DFT (r2SCAN) run on B2 NiAl finished: density of states within about 0.4 eV of the Fermi level = 0.408 states/eV per atom
DFT-LDA run on tetragonal HfH2 finished: density of states within about 0.4 eV of the Fermi level = 0.181 states/eV per atom
DFT-LDA run on L12 LaPd3 finished: density of states within about 0.4 eV of the Fermi level = 0.307 states/eV per atom
DFT (PBE) run on Ge finished: density of states within about 0.4 eV of the Fermi level = 0.044 states/eV per atom
DFT (r2SCAN) run on Cu3Au-type NbIr3 finished: density of states within about 0.4 eV of the Fermi level = 0.371 states/eV per atom
DFT-LDA run on TiAl2B6 [R-3m] finished: density of states within about 0.4 eV of the Fermi level = 0.231 states/eV per atom, shear modulus (Hill average) = 154.1 GPa, Young's modulus (Hill average) = 376.6 GPa, highest zone-centre vibration of the computed cell = 1002 cm⁻¹, energy of mixing from TiB2 and AlB2 in the P6/mmm structure = 67.41 meV/atom, Poisson's ratio (Hill average) = 0.222
LAK run on B2 RhAl [Pm-3m, no. 221] finished: density of states within about 0.4 eV of the Fermi level = 0.264 states/eV per atom
revTPSS run on Co-Ni-Al compound Co3NiAl4 [Im-3m, no. 229] finished: density of states within about 0.4 eV of the Fermi level = 0.463 states/eV per atom, spin polarisation near the Fermi level = 26.79 %, largest spin moment on one atom = 0.366 μB